Calculated properties

Formula	Space group	System	Theory	Remark	Result
low-density a-InGaZnO4 (ρ = 5.53 g/cm³)	-	O atom (bonded to 1 In and 2 Ga; 3.21 Å from the defect) at interstitial H (charge -1; as H on metal; nearest metals In at 1.7 Å, Ga at 2.9 Å, In at 2.9 Å, Ga at 3.4 Å and Ga at 3.5 Å)	r2SCAN meta-GGA	not checked against measurements; a learned potential made the glass; usually not the lowest form at this charge; includes a lasting rearrangement of the glass; without the cell's charged background, about 0.2 eV higher per unit of positive charge; with the core hole its sign may differ	initial-state oxygen 1s core-electron binding energy minus its mean value in the film without defects 0.10 eV; initial-state O 1s core-level binding energy shift relative to the same atom in the defect-free structure 0.03 eV
2H-MoS2 (P63/mmc) with Nb on 12.5% of the Mo sites (2.3×10²¹ cm⁻³)	-	bulk layered crystal, periodic array of neutral dopants, at the undoped r2SCAN+rVV10 lattice, no spin-orbit coupling	TASK on r2SCAN+rVV10 geometries	not checked against measurements	host-core-aligned shift of the valence band maximum (VBM) with doping 0.250 eV; VBM spectral weight 91 %; proportion of the VBM wavefunction residing on Nb 9.8 %; conduction-band shift ΔEc relative to the undoped crystal, aligned at the host cores 0.088 eV; retained spectral weight at the conduction band minimum (CBM) 88 %; CBM weight on Nb 1.1 %
ruthenium monoaluminide	Pm-3m	Sn impurity, rich limits from the elemental reference phases or the onset of spontaneous vacancy formation, neglecting secondary compound phases	PBEsol on r2SCAN geometries	the same calculation in r2SCAN missed its lab check; this route is in doubt	equilibrium activation energy Q for diffusion via Al vacancies in the Ru-rich limit, measured from its lowest-energy site 5.58 eV; activation energy for Al-vacancy-mediated diffusion at equilibrium under Al-rich conditions, referenced to the most stable site 8.08 eV
amorphous SiO2 with 4.1 OH per nm²	-	reaction [C2F3O2]* + Hf(NMe2)4 → NMe2* + [C2F3O2]Hf(NMe2)3 (Hf(NMe2)4 = tetrakis(dimethylamido)hafnium) at a full inhibitor layer of CF3COOH (bound by CF3COOH + OH* → C2O2F3* + H2O; 3.4 per nm²), 1.45 nm² cell, gas at 10 Pa	transition-state theory on optB88-vdW//r2SCAN+rVV10	not checked against measurements; a higher saddle may lie on the way; from a constrained structure, not a true saddle; one patch of a glass that a learned potential made; the by-product is still bonded; the slab has a lower form; with estimated vibrations	common logarithm of the rate coefficient for the reverse process (per second) at 250 °C 8.1
SiH3(NiPr2) adsorbed on bare AlN(10-10)	-	coverage 1.08 per nm², intact	RPBE-D3//r2SCAN+rVV10	not checked against measurements; at best metastable, as a reacted form is lower in r2SCAN+rVV10	energy of adsorption, negative when adsorption is favorable -1.46 eV
elementary step TiI4* + SiH3* → TiI3* + SiH3I* on Si/Ti-terminated Ti5Si3(0001)	-	-	harmonic transition-state theory on RPBE//rev-vdW-DF2	its magnetic state may differ from rev-vdW-DF2's; the program warned about an electronic state; an adsorbate has partly split	log10 of the reverse rate coefficient in s⁻¹ per surface site at 300 °C, for unit coverages of the reacting species -4.7
CH3CH2CH2* dissociation into CH3CHCH2* and H* on the Si-terminated C49-TiSi2(021) surface (a < c < b)	-	-	harmonic transition-state theory on rev-vdW-DF2	this method missed its lab check on barriers	log10 of the forward rate constant in s⁻¹ at 200 °C -1.6; log10 of the forward rate constant in s⁻¹ at 300 °C 0.9; log10 of the forward rate constant in s⁻¹ at 400 °C 2.6; log10 of the reverse rate coefficient in s⁻¹ per surface site at 300 °C, for unit coverages of the reacting species 3.5
alpha-Al2O3	R-3c	Si on Al's site next to a vacancy of O, charge 0, spin 1/2, about C1 symmetry, nucleus: O with 3 Al at 1.81 to 1.90 Å, 2.2 Å from the atom with the most spin	HSE06 hybrid DFT	this charge is never the stable one	p-orbital spin population in the atom's PAW sphere 0.030 electrons
the reaction Al(EtCp)* → Al* + (EtCp)* on Al/Ir-terminated IrAl(110)	-	-	harmonic transition-state theory on optB88-vdW//rev-vdW-DF2	the same calculation in rev-vdW-DF2 missed its lab check on barriers; the saddle has no imaginary mode on a rigid slab	log10 of the forward rate constant in s⁻¹ at 200 °C -0.4; log10 of the forward rate constant in s⁻¹ at 300 °C 1.7; log10 of the forward rate constant in s⁻¹ at 400 °C 3.3; log10 of the reverse rate coefficient in s⁻¹ per surface site at 300 °C, for unit coverages of the reacting species 7.5; log10 of the reactive sticking probability at 300 °C 0.0
rutile stannic oxide	P4_2/mnm	Ta_Sn center, +1 charge state, 1 × 10²⁰ defects per cm³, excluding scattering by free carriers, isotropic average	PBEsol (partly with r2SCAN force constants) + T-matrix and Boltzmann transport	the same calculation in r2SCAN missed its lab check on dopants that give free carriers; the defect's scattering is probably a little low	phonon thermal conductivity kph at room temperature for a Casimir length of 20 nm 9.57 W/(m K); phonon thermal conductivity kph at room temperature for a Casimir length of 100 nm 16.7 W/(m K); phonon thermal conductivity kph at room temperature for a Casimir length of 1000 nm 24.6 W/(m K)
amorphous phase of In-Ga-Zn-O with 2:1:3 cation stoichiometry	-	Zn atom (bonded to 3 O; to 4 O without the defect; 2.41 Å from the defect) at an O vacancy holding one H (charge +1; as H on metal; the missing O was bonded to 1 In, 1 Ga and 2 Zn; nearest metals Ga at 1.8 Å, Zn at 2.0 Å, Zn at 2.4 Å, In at 2.6 Å and Zn at 3.5 Å)	r2SCAN meta-GGA	such values missed their lab check; a learned potential made the glass	C_Q(⁶⁷Zn) 52.5 MHz; electric field gradient asymmetry parameter 0.26
gas-phase reaction SiF3CH3 → CH3F + SiF2	-	-	transition-state theory on ωB97M-V//PBE0-D3(BJ) with Lindemann falloff	this method missed its lab check on main-group rates	log10(k/s⁻¹) at 300 °C and 100 Pa N2 -31.7
HgNa	Cmcm	r²SCAN meta-GGA geometry, axes labelled b, a, c from longest to shortest	r2SCAN with spin–orbit coupling	-	average carrier speed at the Fermi level 7.94 ×10⁵ m/s
bare W(110) versus amorphous SiO2 with 4.1 OH per nm²	-	initial uptake of (cyclopentadienyl)tris(dimethylamido)hafnium after the inhibitor benzenethiol (100 Pa; a full layer wherever it stays), precursor at 10 Pa	transition-state theory on r2SCAN+rVV10 (no better than guessing on published processes)	this method missed its lab check on sticking probabilities; first steps on ideal surfaces, not a film's selectivity; one patch of a glass that a learned potential made; the slab has a lower form; this approach missed its lab check on selectivity; uptake on W(110) is rough	log10 of the ratio of the uptake rate on W(110) to that on SiO2 at 150 °C -5.3; log10 of the ratio of the uptake rate on W(110) to that on SiO2 at 250 °C -6.4; log10 of the ratio of the uptake rate on W(110) to that on SiO2 at 350 °C -7.1
bare Mo(110) versus β-Si3N4(0001) with 6.0 OH and 6.0 NH per nm²	-	initial uptake of MoCl5 after the inhibitor ethanol (100 Pa; a full layer wherever it stays), precursor gas at 10 Pa	transition-state theory on r2SCAN+rVV10 (no better than guessing on published processes)	this method missed its lab check on sticking probabilities; first steps on ideal surfaces, not a film's selectivity; the limits are for a further step that takes 1 s or no time; the slab has a lower form; this approach missed its lab check on selectivity; uptake on Mo(110) is rough; uptake on hydroxylated Si3N4 may be too high	lower-bound estimate of the decadic logarithm of the uptake-rate ratio of Mo(110) to hydroxylated Si3N4 at 250 °C 0.0; upper bound on log₁₀(r_Mo(110)/r_Si3N4) for hydroxylated Si3N4 at 250 °C 4.8
gaseous methoxytrimethylsilane (SiMe3(OMe))	-	Si atom (bonded to O and 3 C), isolated molecule	r2SCAN on r2SCAN+rVV10 geometries	-	initial-state Bader charge of Si (no core hole) 2.90 e; Bader charge of Si with the core hole (hole charge included) 2.20 e
Al8Mo3	C2/m	Cl on Al's site, the 4i Al site whose nearest neighbor is Al at 2.65 Å, cell with β = 101°	LAK + defect scattering theory	not checked against measurements; only the initial slope, as a whole at.% may add far less; may not be converged with the cell's size	direction-averaged residual resistivity per atomic percent in the dilute limit 6650 μΩ cm per at.%
scandium-doped wurtzite AlN (37.5% of cation sites)	-	relaxed lattice parameters and positions (zero stress), one Al30Sc18N48 SQS, no configurational averaging	r2SCAN meta-GGA	the same calculation in r2SCAN+rVV10 missed its lab check	high-frequency relative permittivity ε∞ perpendicular to c 5.03; out-of-plane optical dielectric constant (parallel to c) 5.28
molybdenum	Im-3m	self-supporting film (orientation (110), thickness 0.89 nm), conduction along [001] at 300 K, 4 atomic planes thick	PBEsol on rescaled r2SCAN geometries	not checked against measurements	width-normalised ballistic conductance for a chemical potential shift of -0.2 eV 18.8 G₀/nm; width-normalised ballistic conductance for a chemical potential shift of -0.1 eV 19.5 G₀/nm; width-normalised ballistic conductance for a chemical potential shift of +0.1 eV 21.4 G₀/nm; width-normalised ballistic conductance for a chemical potential shift of +0.2 eV 22.3 G₀/nm
aqueous-phase reaction of H3PO4, aided by H3O⁺, with the silicon nitride model compound Si(NH2)3-N(SiH3)2 to break the Si–N bond	-	with 3 extra water molecules treated explicitly, 1 mol L⁻¹ preassembled etchant, via an associative pathway	r2SCAN-D4/SMD//B3LYP-D4	this method missed its lab check	ΔG_IM4 relative to the sum of the isolated reactants (adduct, T = 25 °C) -141.8 kJ/mol; ΔG(TS5) vs. separated reactants (3 H transfers, 25 °C) -96.9 kJ/mol; G(fifth intermediate, adduct) − G(separated reactants) at 25 °C -117.2 kJ/mol; ΔG(TS6, Si–N cleavage) vs. separated reactants at 25 °C -98.7 kJ/mol; Gibbs free energy change from the separated reactants to the product complex at 25 °C -127.1 kJ/mol
clean W(110) surface	-	bis(cyclopentadienyl)dimethylhafnium adsorbed on a full inhibitor layer of trimethoxy(propyl)silane (bound by Si(nPr)(OMe)3 → SiC5H13O2* + CH2O* + ½ H2; 2.0 per nm²), surface cell area 1.48 nm²	optB88-vdW//r2SCAN+rVV10	not checked against measurements	molecular adsorption energy (negative if bound) -1.02 eV
the gas-phase dissociative electron attachment e⁻ + SiCl(NCO) → Si(NCO) + Cl⁻	-	-	CCSD(T)//ωB97X-D3(BJ)	not checked against measurements	reaction threshold energy from thermochemistry at 0 K 0.89 eV
SiMe3Cl adsorbed on Si(100)-(2×1), with one NH2 and one H on each dimer, and every NH2 on the same side of the row	-	intact molecule, surface coverage 0.85 nm^-2	r2SCAN+rVV10	-	deformation energy of the surface 0.02 eV; distortion energy of the adsorbate, E_dist,ads 0.01 eV; interaction energy of the deformed adsorbate and surface -0.45 eV; nonlocal dispersion component of E_ads -0.25 eV
the reaction Ru(C6H6)(chd)* + O* → Ru(cyclo[CCHCHCHCHCH])(chd)* + OH* on Ru(0001) precovered with 5.0 O per nm²	-	1.59 nm² cell, chd: 1,3-cyclohexadiene	RPBE//rev-vdW-DF2	the barrier may be too high, as the path starts above the reactants' lowest state; a lower path, on which other bonds change too, may exist	activation barrier from reactants adsorbed at infinite separation 1.42 eV